DFT results

[r²SCAN] orthorhombic Mg₂Pd₂Al (Immm, #71): ωp = 6.68 eV, root mean square (RMS) electron velocity on the Fermi surface = 9.19 ×10⁵ m/s, resistivity–mean free path product (ρλ) = 10.9 ×10⁻¹⁶ Ω m², lowest Drude plasma frequency = 4.81 eV, maximum plasma frequency = 8.31 eV, ρ0λ along the best axis = 7.36 ×10⁻¹⁶ Ω m²
[r²SCAN+U] triclinic MgCoO₃ (P1̄, #2): magnitude of the Co quadrupole coupling constant = 163 MHz, maximum cobalt nuclear quadrupole resonance (NQR) frequency = 34.9 MHz